First-principles data

When rhombohedral Mn<sub>3</sub>Fe<sub>2</sub>Co<sub>2</sub> (space group No. 160) (+0.5% (0001) biaxial strain) is calculated with r²SCAN, the calculated VBM–CBM gap is 0.0 eV.